DFT results

crystal; symmetry; method; mean electron mass [m_e]
FeOF; Pnma; r²SCAN+U; 8.70
double perovskite Ba2CdReO6; -; DFT (r2SCAN); 2.40
Ba3Al2Bi4; C2/c; r²SCAN+rVV10; 0.33
C4H4CoN2O10V4; P21/m; r²SCAN+rVV10; 5.50
PaON; Pnma; DFT (r2SCAN); 1.70
Tl2CrCl5; P4/mmm; r²SCAN+U+rVV10; 0.92
Zn2NiWO6; P21/c; r²SCAN+U; 2.00
Na3Ba2EuBiSb2; Amm2; r²SCAN+rVV10; 0.27
MgNb2Co3Sb3; Cc; DFT (r2SCAN); 1.90
CsRbCuAs; P21/m; r²SCAN+rVV10; 0.41
BaY2PdSe4; Cmcm; r²SCAN+rVV10; 0.76
Tl3PmDy2Se6; C2/m; r²SCAN+rVV10; 0.74
MnNbO4; P2/c; r²SCAN+U; 1.50
C18H18N2O8; P-1; r²SCAN+rVV10; 2.00
TlBeBr3; C2/m; r²SCAN+rVV10; 0.52
C6H12O6; P21; r²SCAN+rVV10; 2.00